Na2TaVO6 [R3, rhombohedral] by DFT (LDA) (remark: doubtful) -> hole mass (harmonic mean over directions) 2.644 m_e
SnGeS2Se2 [Pm, monoclinic] by r²SCAN+D3(BJ) (remark: doubtful) -> hole mass (harmonic mean over directions) 0.566 m_e
Sb4SeS3Te2 [Pm, monoclinic] by r²SCAN+D4 -> hole mass (harmonic mean over directions) 0.342 m_e, energy of mixing from Sb2Se2Te and Sb2S2Te in the R3m structure -7.161 meV/atom
MoSeTe [Pmma], sheet, 1 layer by PBE+D3(BJ) -> hole mass (harmonic mean over directions) 0.706 m_e
bismuth selenoiodide [Pnma, orthorhombic] by DFT (r2SCAN) (remark: doubtful) -> hole mass (harmonic mean over directions) 0.976 m_e
bismuth telluride [R-3m, rhombohedral] by vdW-DF-cx (remark: doubtful: the gap is so narrow that the bands may be inverted) -> hole mass (harmonic mean over directions) 0.055 m_e; vs observed: hole mass 0.2 m_e (300 K)
NaBiO2 [I41/amd] by DFT (r2SCAN) -> hole mass (harmonic mean over directions) 0.241 m_e
ZrGe2O6 [C222, orthorhombic] by DFT (LDA) (remark: doubtful) -> hole mass (harmonic mean over directions) 2.857 m_e
Hf3Zr3N8 [R-3m, rhombohedral] by DFT-PBEsol -> hole mass (harmonic mean over directions) 0.603 m_e, energy of mixing from Hf3N4 and Zr3N4 in the Fd-3m structure -10.28 meV/atom
ScIn2AlGa2N6 [Cm] by PW91 -> hole mass (harmonic mean over directions) 0.512 m_e
PbZnSeTe [R3m, rhombohedral] by DFT (LDA) -> hole mass (harmonic mean over directions) 0.421 m_e
AlInB2N4 [Cm, monoclinic] by DFT-PBEsol -> hole mass (harmonic mean over directions) 0.951 m_e
Pb8Se3STe4 [R-3m, rhombohedral] by PW91 -> hole mass (harmonic mean over directions) 0.101 m_e
NaAg2Cu3Cl6 [P31m, trigonal] by DFT-PBEsol -> hole mass (harmonic mean over directions) 0.929 m_e, energy of mixing from AgCuCl2 and NaCuCl2 in the P3m1 structure -5.996 meV/atom
cesium hexachloroplumbate(IV) [I4/mmm, tetragonal] by PBE+D3(BJ) (remark: doubtful) -> hole mass (harmonic mean over directions) 1.729 m_e
LiPd2AsO4 [P4/nmm, tetragonal] by DFT-PBE -> hole mass (harmonic mean over directions) 1.107 m_e